Simulation summary

At the PBEsol level, diffusion of the interstitial C along the coincidence interface of Al3Sc(111) with Ru(0001) (heterointerface cell of 3:13 surface cells at 16.1°, Ru lattice strained to fit by 2.7% and 2.7%) (remark: the same calculation in r2SCAN missed its lab check; an idealized interface) shows a defect segregation energy with respect to bulk Al3Sc (negative = bound) of -0.65 eV.
According to PBEsol, diffusion of the pair of substitutional S and a vacancy on Al sites along the coincidence interface of Al3Sc(111) with N-terminated WC-type TaN(0001) (near-coincidence 1:4 cell, rotated through 0°, TaN layer under -1.6% and -1.6% in-plane strain) (remark: the same calculation in r2SCAN missed its lab check; an idealized interface) has a defect segregation energy with respect to bulk Al3Sc (negative = bound) of -0.75 eV.